Calculated properties

compound, space group, case, theory, wavenumber below which vibrational modes carry 50% of the heat current [1/cm], wavenumber below which vibrational modes carry 90% of the heat current [1/cm]
MgSr3Si2O8, C2/c, temp. 300 K, DFT-r2SCAN, 75, 275
Fe2MgCu3O8, R-3m, temp. 300 K, r²SCAN+U, 81, 211